| Crystal | Symmetry | System | Theory | Remark | Result | experimental value |
|---|---|---|---|---|---|---|
| (100)-oriented Ta2NbW5 surface | I4/mmm, no. 139 | 11.3 Å film | DFT-PBEsol | - | surface energy 3.27 J/m2 | - |
| Mn2VS4 | C2/m, no. 12 | - | DFT (r2SCAN) | - | density of states within about 0.2 eV of the Fermi energy 0.389 states/eV per atom; degree of spin polarisation around EF 99.97 %; maximum atom-resolved spin moment 4.157 μ_B | - |
| (11-20)-oriented LaAuAsH surface | P3m1, no. 156 | 6.5 Å film | sX-LDA | - | ionisation energy 4.60 eV | - |
| Zr2N2Te | P-3m1, no. 164 | Nb incorporated on the Zr sublattice (NbZr), 1 in 12 | hybrid DFT (HSE06) | - | density of states within about 0.4 eV of the Fermi energy 0.108 states/eV per atom | - |
| PtCu3 | Pm-3m | - | HSE12s | - | density of states within about 0.4 eV of the Fermi energy 0.241 states/eV per atom | - |
| ScCuSSe | C2/m, no. 12 | - | DFT (LDA) | - | theoretical band gap Eg 0.78 eV | - |
| BaPtN | P42/mmc, no. 131 | Pb incorporated on the Pt sublattice (PbPt), 1 in 8 | GAM | - | substitution energy E_sub 2.68 eV | - |
| MgMn2Cl6 | C2/m, no. 12 | atomically thin sheet, 2 layers | r2SCAN+rVV10 | not the ground state | magnetic moment 1.11 μ_B/atom | - |
| Mg2Cd3S3Se2 | Cm, no. 8 | N incorporated on the S sublattice (NS) (next to 1 Cd and 3 Mg), 1 in 9 | DFT-PBEsol | - | substitution energy E_sub 3.57 eV | - |
| Ir2Sn3 | C2/c, no. 15 | - | DFT-PBEsol | - | theoretical band gap Eg 0.00 eV | - |
| (101)-oriented Sn4SbAs2 surface | I-42m, no. 121 | 5.2 Å film | DFT (r2SCAN) | - | density of states within about 0.2 eV of the Fermi energy 0.502 states/eV per atom | - |
| Ag3Br2Cl2 | P-1, no. 2 | - | r2SCAN+SOC | - | density of states within about 0.4 eV of the Fermi energy 0.392 states/eV per atom | - |
| Ga3Al3N4As2 | P3m1, no. 156 | neutral Ga vacancy defect (VGa) (next to 4 N), 36-atom cell, from the pure elements | DFT (r2SCAN) | - | E_form 0.92 eV | - |
| InAl2As3 | Pmn21, no. 31 | - | DFT (r2SCAN) | - | electron effective mass m* 0.10 mₑ | - |
| (0001)-oriented Co2Ga2Sn surface | P-3m1, no. 164 | 4.9 Å film | DFT (LDA) | doubtful: it includes the strain energy of another functional's geometry | surface energy 1.66 J/m2 | - |
| Ba2Pt6GeAs | R-3m, no. 166 | - | DFT-PBEsol | - | formation enthalpy -0.63 eV atom⁻¹ | - |
| CaPtPdAl2 | P4/nmm, no. 129 | - | OFR2 | - | density of states within about 0.4 eV of the Fermi energy 0.482 states/eV per atom | - |
| (110)-oriented TiNi2Sn surface | Fm-3m, no. 225 | 4.3 Å film | DFT (r2SCAN) | - | theoretical band gap Eg 0.00 eV | bulk TiNi2Sn (Heusler, Fm-3m): band gap = 0 eV (a metal, no gap) |
| MgAg2Cu | I-4m2, no. 119 | - | DFT-PBEsol | - | formation enthalpy -0.09 eV atom⁻¹ | - |
| CsKZn2SbP | C2/m | - | DFT-PBEsol | - | ΔH_mix relative to CsKZn2Sb2 (P-3m1) and CsKZn2P2 (P-3m1) 19.80 meV per atom | - |
| FrNa2SbS4 | I-42m | - | PET-MAD-S 1.6 (machine-learned potential) | - | bulk modulus B0 23 GPa | - |
| Mg2AgAlTe4 | I-42m, no. 121 | Sb incorporated on the Te sublattice (SbTe), 1 in 20 | revM06 | doubtful | theoretical largest energy gap near the Fermi level 2.523 eV | - |
| SrCaCu4O4 | I-4m2, no. 119 | - | hybrid DFT (HSE06) | - | volume 14.2 Å^3/atom | - |
| Hf4RuCo | P4/mmm, no. 123 | - | DFT-PBEsol | - | volume 17.6 Å^3/atom | - |